First-principles data

According to GGA-PBE, rubidium auride [Pm-3m] (with the lattice vectors of CsAu) (remark: without LO-TO splitting) has a highest Γ-point phonon frequency of 44 cm^-1.
At the GGA-PBE level, TiVO4 [Cm] shows a formation enthalpy of -2.70 eV atom⁻¹.
At the GGA-PBEsol level, NbV2MoSe6 [R3] shows a density of states within about 0.2 eV of the Fermi energy of 0.681 states/eV per atom, a degree of spin polarisation around EF of 20.29 % and a largest atomic spin magnetic moment of 1.093 Bohr magnetons.
At the SevenNet-l3i5 (machine-learned potential) level, Al5PAs2Sb2 [Imm2] shows a bulk modulus K of 61 GPa.